DFT results

r2SCAN, averaged at 300 K gives orthorhombic BaCu2SnSe4 (Ama2) a mean hole mass of 1.49 mₑ.
r2SCAN+rVV10, averaged at 300 K predicts that orthorhombic NaAgSe (Pnma) has a mean hole mass of 0.53 mₑ.
r2SCAN+rVV10, averaged at 300 K gives monoclinic RbAuBr3 (C2/m) a mean hole mass of 0.36 mₑ.
r2SCAN, averaged at 300 K gives trigonal Mg4Sb2O9 (P-3c1) a mean hole mass of 4.01 mₑ.